[r²SCAN with half a core hole] amorphous In-Ga-O with In:Ga = 1:2, O atom (neighbours Ga at 1.91 Å (which has 5 O), In at 2.14 Å (5 O), In at 2.16 Å (5 O)), non-defective cell, melt-quench realization 5, spectrum broadened by 1 eV, photon energies calibrated using the experimental ZnO peak (remark: such values missed their lab check; a learned potential made the glass): O K-edge absorption onset at a cross section of 0.25 Mb = 531.51 eV, centre of gravity of the oxygen K-edge X-ray absorption spectrum over 528–548 eV = 538.39 eV, oxygen K-edge absorption peak energy (1st of 3 peaks) = 534.1 eV, energy position of oxygen K-edge XANES peak 2 of 3 = 536.1 eV, oxygen K-edge NEXAFS peak position (3rd peak out of 3) = 539.4 eV
[r²SCAN with half a core hole] In2O3 with an amorphous structure, O atom (of a hydroxyl; neighbours In at 2.10 Å (which has 6 O), In at 2.27 Å (6 O), In at 2.48 Å (7 O); H at 0.973 Å; 0.97 Å from the defect) at interstitial H (charge +1; as a hydroxyl; nearest metals In at 2.4 Å, In at 2.4 Å, In at 2.5 Å, In at 2.7 Å and In at 3.5 Å), smeared by 1 eV, energy axis anchored to the peak position measured for ZnO (remark: such values missed their lab check; a learned potential made the glass; the structure isn't a minimum in HSE06): O K-edge absorption onset at a cross section of 0.25 Mb = 533.64 eV, centre of gravity of the oxygen K-edge X-ray absorption spectrum over 528–548 eV = 539.63 eV, oxygen K-edge absorption peak energy (1st of 2 peaks) = 535.7 eV, energy position of oxygen K-edge XANES peak 2 of 2 = 539.6 eV